1. MnFe$_2$Pd$_3$ in P4/mmm, #123: DFT-HSE06 (remark: not the ground state; doubtful: it relaxed to a cell whose proportions differ from the given one's by over 8%; without LO-TO splitting) maximum zone-center phonon frequency (no LO-TO splitting) 238 cm⁻¹
2. Ba2SrRuSe6 in R-3: DFT-PBEsol (remark: without LO-TO splitting) maximum zone-center phonon frequency (no LO-TO splitting) 221 cm⁻¹